DFT results

Crystal, Space group, Case, Functional, Remark, Result
4H-SiC, "P63mc, no. 186", "Mn on the Si site (Mn(Si)), quasi-cubic Si site, spin moment 3 μB in charge state 0 and 4 μB in charge state -1", DD-r²SCAN, "such barriers missed their lab check, and real ones can be far lower", "Marcus barrier height for electron trapping at the defect with charge 0 1.54 eV; E_b (Marcus), hole capture, q = -1 1.21 eV"
gaseous GeF2(NH2)2⁻, -, "doublet, anion of: diaminodifluorogermane", ωB97X-D3(BJ), -, vibrational zero-point energy 1.510 eV
shorted capacitor of wurtzite Al0.67Sc0.33N (0001) on Pt(111) and under Ti-ended TiN(111), -, "8 cation planes thick, ordered alloy with zigzag chains of the rarer cation, fcc Pt and rock-salt TiN strained to fit the film, abrupt single-domain model, polarized away from the top interface, at the interface that the polarization points toward", r²SCAN+rVV10, not checked against measurements; the top electrode is strained by up to 5.6%, distance along the interface normal from the film's last cations to the 1st electrode layer 2.40 Å; Δz_buckling (first electrode layer) 0.09 Å; Bader charge per unit area of the electrode half nearer the interface -5.48 e/nm²; ⟨q_Bader⟩ of the film's outermost N atoms -2.18 e; largest outward offset of the film's N from its terminal cation layer -0.50 Å
gas-phase reaction HfI4 + Si(OOH)(OSiH3)3 → Hf(OOSi(OSiH3)3)I3 + HI, -, second reactant: a molecular model of a hydroperoxide; surface modeled: silica, transition-state theory with Eckart tunneling on ωB97M-V//ωB97X-D3(BJ), "not checked against measurements; another of the model's groups binds in the highest saddle, which may lie too low; overstated, as the saddle lies below the reactants", log10(k_∞/cm³ molecule⁻¹ s⁻¹) at 100 °C -13.3; log10(k_∞/cm³ molecule⁻¹ s⁻¹) at 200 °C -14.1; log10(k_∞/cm³ molecule⁻¹ s⁻¹) at 300 °C -14.5; log10(k_∞/cm³ molecule⁻¹ s⁻¹) at 400 °C -14.8
amorphous indium gallium zinc oxide with an atomic ratio of In:Ga:Zn = 1:2:1, -, "O atom (neighbours Ga at 1.86 Å (which has 3 O), Ga at 1.95 Å (4 O), In at 2.16 Å (5 O); 1.93 Å from the defect) at an O vacancy holding one H (charge 0; as H on metal; the missing O was bonded to 1 In, 1 Ga and 1 Zn; nearest metals In at 2.0 Å, Zn at 2.1 Å, Ga at 2.5 Å, Ga at 3.2 Å and Zn at 3.5 Å)", r²SCAN, a learned potential made the glass; this form is never the stable one in HSE06, s-projected atomic spin population (PAW sphere) 0.003 electrons; α minus β p-electron population in the atom's PAW sphere 0.068 electrons
m-phase HfO2(001) on an amorphous SiO2 layer, -, O atom (bonded to 1 Si at 1.60 Å and 1 Hf at 1.96 Å with an angle of 131°; 5.5 Å from the defect's centre; 0.6 Å into the amorphous SiO2 from the interface) at interstitial H (charge -1; 0.8 Å into the amorphous SiO2 from the interface) in a stack, PBEsol ΔSCF on HSE06 geometries, atoms' shifts narrowly missed their lab check; one small model of the interface; includes this model's interface dipole, "E_B(O 1s) − mean E_B(O 1s, interior of defect-free monoclinic HfO2) -0.29 eV; initial-state term of ΔE_B(O 1s) relative to the mean E_B inside defect-free monoclinic HfO2 -1.05 eV; screening part of the O 1s XPS chemical shift, measured from the mean line position within the monoclinic HfO2 with the defect absent 0.76 eV"
sulfur impurity at the Σ5 (310)[001] symmetric tilt boundary in fcc rhodium, -, "at interstitial sites, 4.38 atoms nm⁻² of solute", r²SCAN + Landauer transport, this method missed its lab check on pure metals' clean boundaries; the solute changed the boundary's structure; may not be converged, ΔRA relative to the clean boundary 0.122 fΩ m²; AR 0.646 fΩ m²; mean electron reflectivity 60.5 %; specific Landauer conductance (per unit area) 0.9355 ×10¹⁵ S/m²
amorphous-like RuO2 layer on Ru(0001) with 3.8 surface OH per nm² (modelling Ru's native oxide), -, "acetic acid adsorbed, 1.57 nm² supercell", r²SCAN+rVV10, one patch of a glass that a learned potential made, closest approach of the molecule's O to any surface Ru atom 2.14 Å; closest approach of the molecule's H to any surface O atom 1.61 Å; maximum O-H bond strain in the molecule on adsorption 4 %; Bader charge of the adsorbate 0.11 e
SiH3Cl adsorbed on the silicon-terminated (112) face of tetragonal MoSi2 already covered with 14.5 fluorine atoms per square nanometer, -, surface cell area 1.24 nm², optB88-vdW//rev-vdW-DF2, the same calculation in rev-vdW-DF2 missed its lab check on clean surfaces; the surface itself rearranges; the layer has a lower arrangement that the search missed; may include a further rebuilding of the surface, adsorbate binding energy (negative = attractive) -0.46 eV; change in adsorption energy relative to the clean surface (positive = weaker binding) -0.06 eV
wurtzite GaN, -, "vacancy on the Ga sublattice neighboring a vacancy on the N sublattice (V(Ga)–V(N)), defect charge +2, total spin 1, approximate point group Cs", DD-PBE0 on HSE06 geometries, -, total spin population on the Ga atoms -0.02 electrons; total spin population on the N atoms 2.02 electrons
amorphous indium gallium zinc oxide with an atomic ratio of In:Ga:Zn = 2:3:1, -, "Ga atom (bonded to 4 O at 1.83 to 1.92 Å), defect-free, melt-quenched sample 1", HSE06 on r²SCAN geometries, such values missed their lab check; a learned potential made the glass, gallium-71 quadrupolar coupling C_Q -25.0 MHz
"hydroxylated monoclinic HfO2(-111), with 2.3 terminal OH and 2.3 bridging OH per nm²", -, "surface O atom (bonded to 3 Hf, and to Mo of the adsorbate; 1.5 Å below the adsorbate-free surface's top heavy atom) beside the adsorbed product of the step O-H* + MoO2Cl2 → O-MoO2Cl* + HCl, coverage 0.76 per nm²", r²SCAN ΔSCF on r²SCAN+rVV10 geometries, "its lab check passed, but had no case like this; the product may have lower forms", "E_B(O 1s) (adsorbate-free surface E_vac = 0, calibrated to one experimental line) 535.19 eV; binding energy offset of the oxygen 1s photoemission peak from the substrate's own peak -0.02 eV; initial-state component of the O 1s binding energy shift with respect to the substrate line -0.01 eV; O 1s final-state shift vs. the substrate line -0.01 eV"
am-In2O3, -, "O atom (bonded to 4 In; 3.96 Å from the defect) at interstitial H (charge -1; as a hydroxyl; nearest metals In at 2.6 Å, In at 2.7 Å, In at 2.8 Å, In at 2.9 Å and In at 2.9 Å)", r²SCAN, "not checked against measurements; a learned potential made the glass; it may ionize in a larger cell; metals trap two of the electrons, and in HSE06 such forms are almost never as stable as charge +1; includes a lasting rearrangement of the glass; without the cell's charged background, about 0.2 eV higher per unit of positive charge; with the core hole its sign may differ", initial-state chemical shift of the O 1s binding energy from its mean in the defect-free film 0.47 eV; initial-state chemical shift of the O 1s XPS binding energy from the same atom's defect-free value -0.26 eV
Si(OH)F2-CH2SiH3 dissolved in water, -, before the bond indicated by the dash is attacked, ωB97M-V/SMD//B3LYP-D4, -, WBI(Si–C_leaving) 0.82; IAO charge on the central Si atom 1.97 e; leaving C atom charge (IAO) -1.16 e; highest occupied orbital eigenvalue ε_H -11.476 eV; lowest unoccupied molecular orbital (LUMO) energy (state may be diffuse) 0.779 eV
Gd-substituted Al0.83Sc0.17N in the rocksalt structure (Gd cation-site fraction 4.17%), -, "fully relaxed Al38Sc8Gd2N48 supercell, one special quasi-random structure", r²SCAN+rVV10, not checked against measurements, lattice parameter a 4.183 Å
"Si-doped ZnO (P63mc, 6.25% of Zn sites substituted, 2.6×10²¹ cm⁻³)", -, "without spin-orbit coupling, periodic arrangement of neutral dopant atoms, undoped bulk r2SCAN cell dimensions", HSE06 on r²SCAN geometries, this method missed its lab check, calculated dopant-induced band-gap change ΔE_g between host-derived band edges -0.627 eV